DFT results

## the first transition state in the aqueous cleavage of the Ga-N bond of Ga(NH2)2(NH3)-NHGa(NH2)2(NH3) (a cluster model of GaN) by HF, 3 further explicit waters, etchant at 1 mol/L, a path on which the metal first binds the new group; at this point: Ga-F forms
ωB97M-V/SMD//B3LYP-D4 results
Ga-N Wiberg bond order (bond to the leaving group): 0.50
intrinsic atomic orbital (IAO) charge on the Ga center: 1.20 e
IAO-derived partial atomic charge on the N being displaced: -0.92 e
bond order (Wiberg) of the nascent Ga–F bond: 0.17

## TS1 for Ga–N cleavage by H3PO4 in the GaN cluster model Ga(NH2)2(NH3)-NHGa(NH2)2(NH3) in aqueous solution, 3 further explicit waters, etchant at 1 mol/L, a path on which the metal first binds the new group; at this point: Ga-O forms
ωB97M-V/SMD//B3LYP-D4 results
Ga-N Wiberg bond order (bond to the leaving group): 0.56
intrinsic atomic orbital (IAO) charge on the Ga center: 1.24 e
IAO-derived partial atomic charge on the N being displaced: -0.92 e
bond order (Wiberg) of the nascent Ga–O bond: 0.11